DFT results

* LiCd (Fd-3m): SCAN density of states within about 0.2 eV of the Fermi level 0.290 states/eV per atom, mean Fermi velocity 11.41 10⁵ m/s
* BiPd (10-10) surface (P6₃/mmc), 3.7 Å film: DFT (PBEsol) density of states within about 0.2 eV of the Fermi level 0.716 states/eV per atom
* InSbTe₃ (R3m): revPBE+D3(BJ) (remark: doubtful) density of states within about 0.2 eV of the Fermi level 0.142 states/eV per atom
* Hf₂S₂SeTe (Pm), 2D sheet, 2 layers: PBE+D3(BJ) (remark: doubtful) density of states within about 0.2 eV of the Fermi level 0.103 states/eV per atom